Ca₂O₅Sc₂ in Cmcm was studied in HSE06, where its computed band gap equals 4.89 eV.
Within HSE06, In₂S₂Se in R3m is found to have a computed band gap of 1.27 eV.
Tb3InSe6 in Pnnm was studied in HSE06 (remark: 4f levels left out), where its computed band gap equals 1.37 eV.
GdYBiSc3O6(O2)3 in P1 was studied in r2SCAN, where its computed band gap equals 3.31 eV.
Within HSE06, F₁₂MoTe in P2₁/m is found to have a computed band gap of 5.99 eV.
Within HSE06, Na2Mg5Al4P8 in P1 is found to have a computed band gap of 2.32 eV.
Within HSE06, SrBe4SnO7 in P63mc is found to have a computed band gap of 6.49 eV.
La₂OSi in R-3m was studied in HSE06, where its computed band gap equals 0.00 eV.